Calculated properties

Task: estimate the the learned potential PET-MAD, at its own relaxed structure and not DFT's result for Cu2YAs2 (space group #63).
Answer: MLIP-relaxed volume 17.26 Å³/atom, ML-potential energy of formation for structures optimised with the same potential -0.713 eV atom⁻¹ and MLIP energy above competing phases (MLIP-relaxed structures) 46 meV per atom

Task: estimate the the learned potential PET-MAD, at its own relaxed structure and not DFT's result for ScHg2O2 (space group #164).
Answer: MLIP-relaxed volume 16.44 Å³/atom, ML-potential energy of formation for structures optimised with the same potential -1.904 eV atom⁻¹ and MLIP energy above competing phases (MLIP-relaxed structures) 116 meV per atom

Task: estimate the the learned potential PET-MAD, at its own relaxed structure and not DFT's result for AlPtAcSi2 (space group #107).
Answer: MLIP-relaxed volume 19.96 Å³/atom, ML-potential energy of formation for structures optimised with the same potential -0.739 eV atom⁻¹ and MLIP energy above competing phases (MLIP-relaxed structures) 102 meV per atom

Task: estimate the the learned potential PET-OMATPES, at its own relaxed structure and not DFT's result for In4NiPa2Te2 (space group #139).
Answer: MLIP-relaxed volume 25.02 Å³/atom, ML-potential energy of formation for structures optimised with the same potential -0.510 eV atom⁻¹ and MLIP energy above competing phases (MLIP-relaxed structures) 22 meV per atom

Q: What does the learned potential PET-MAD, at its own relaxed structure and not DFT's give for Rh3HfCsP2 (space group #129)?
A: The MLIP-relaxed volume is 21.59 Å³/atom, the ML-potential energy of formation for structures optimised with the same potential is -0.808 eV atom⁻¹ and the MLIP energy above competing phases (MLIP-relaxed structures) is 136 meV per atom.